Within GFN1-xTB (tight binding), trigonal ordered Ge0.75Si0.25 (P3m1) (remark: without LO-TO splitting) is found to have a highest Γ-point phonon frequency of 324 cm-1.